First-principles data

[DFT (r2SCAN)] YNiRh2B (space group P4/mmm), (211) surface, no spin: E_vac − EF = 3.94 eV
[DFT (PBEsol)] rhombohedral Ta6W(10-10) surface (space group R-3): E_vac − EF = 4.57 eV
[DFT (PBEsol)] orthorhombic BiSc2Te(010) surface (space group Pbcm): E_vac − EF = 4.14 eV
[DFT (r2SCAN)] orthorhombic CaIrSi2(131) surface (space group Cmcm): E_vac − EF = 4.01 eV
[DFT (r2SCAN)] orthorhombic GeHfRh(013) surface (space group Pnma): E_vac − EF = 4.33 eV
[r2SCAN+rVV10] HfMnAs (space group Pnma), (210) surface: E_vac − EF = 4.09 eV
[r2SCAN+rVV10] hexagonal AgSn3Ti5(10-10) surface (space group P63/mcm): E_vac − EF = 4.42 eV
[DFT (PBEsol)] cubic ReW3(211) surface (space group Fm-3m): E_vac − EF = 4.52 eV
[DFT (r2SCAN)] orthorhombic Si4Y3Zn4(110) surface (space group Immm): E_vac − EF = 4.12 eV
[DFT (r2SCAN)] V-phase AlSc2Si2(310) surface: E_vac − EF = 3.90 eV
[DFT (r2SCAN)] Cu3Al (space group Pmmn), (021) surface: E_vac − EF = 4.71 eV
[r2SCAN+rVV10] orthorhombic BaPd3Si(110) surface (space group Imma): E_vac − EF = 3.68 eV
[DFT (r2SCAN)] rhombohedral SbSc2Te(10-17) surface (space group R-3m): E_vac − EF = 3.79 eV
[r2SCAN+rVV10] cubic B12Mg(110) surface (space group Fm-3m): E_vac − EF = 4.72 eV
[r2SCAN+D4] rhombohedral Bi3Te4(0001) surface (space group R-3m): E_vac − EF = 4.38 eV
[DFT (r2SCAN)] hexagonal Co3GaZr2(11-22) surface (space group P63/mmc): E_vac − EF = 4.06 eV
[DFT (r2SCAN)] tetragonal As2CuY(101) surface (space group P4/nmm): E_vac − EF = 4.54 eV
[DFT (PBEsol)] orthorhombic OSiZr3(130) surface (space group Cmcm): E_vac − EF = 3.67 eV
[DFT (r2SCAN)] rhombohedral Co15Mn2Y2(10-11) surface (space group R-3m): E_vac − EF = 3.85 eV
[DFT (r2SCAN)] orthorhombic Cu2Si3Zr2(041) surface (space group Cmcm): E_vac − EF = 3.82 eV
[RPBE] orthorhombic Rh7Ru5(201) surface (space group Cmmm): E_vac − EF = 4.87 eV
[DFT (r2SCAN)] rhombohedral Ag17Pt9Sb(11-20) surface (space group R3m): E_vac − EF = 4.49 eV
[DFT (r2SCAN)] hexagonal BaPt5(21-30) surface (space group P6/mmm): E_vac − EF = 3.81 eV
[DFT (r2SCAN)] rhombohedral Mo6Ni7(10-11) surface (space group R-3m): E_vac − EF = 4.57 eV
[DFT (r2SCAN)] monoclinic C4CoPr3(311) surface (space group C2/m), spin-paired calculation: E_vac − EF = 2.54 eV
[DFT (r2SCAN)] tetragonal N5ScTi4(310) surface (space group I4/m): E_vac − EF = 2.53 eV
[DFT (r2SCAN)] WNi (space group P21/m), (10-1) surface, no spin: E_vac − EF = 4.30 eV
[DFT (r2SCAN)] monoclinic AlAu2Pd8(100) surface (space group C2/m): E_vac − EF = 4.96 eV
[r2SCAN+rVV10] monoclinic Bi5In5Sn2(201) surface (space group C2/m): E_vac − EF = 4.14 eV
[DFT (r2SCAN)] tetragonal CoFePt2(221) surface (space group P4/mmm): E_vac − EF = 4.57 eV
[DFT (r2SCAN)] cubic B6Sr(100) surface (space group Pm-3m): E_vac − EF = 3.09 eV [measured: B6Sr (Pm-3m): work function = 2.67 eV (thermionic emitter)]
[DFT (PBEsol)] orthorhombic Cu5InY12(101) surface (space group Immm): E_vac − EF = 3.60 eV